{"formula": "NbIrGe(0 1 0) surface", "sg": "Pnma, no. 62", "case": "film thickness 3.9 Å", "xc": "GGA-PBE", "E_surf [J m-2]": 1.82}